{"compound": "dried amorphous SiO₂ surface with strained, exposed Si and a free OH density of 1.4 nm⁻²", "system": "Si atom (in H5Si2; bonded to 2 H and Si, and to O of the surface) of reacted Si2H6 (split into H5Si2 (on O) and H (on Si)), coverage 0.69 × 10¹⁴ cm⁻²", "method": "HSE06 ΔSCF on r2SCAN+rVV10 geometries", "remark": "its lab check passed, but had no case like this; one small patch, and a learned potential made the glass; the surface is metastable, as it has a lower form; other products may be lower", "EB(Si 2p3/2) (adsorbate-free surface E_vac = 0, calibrated to one experimental line) [eV]": 106.71, "Si 2p3/2 core-level shift with respect to the substrate line [eV]": -2.14}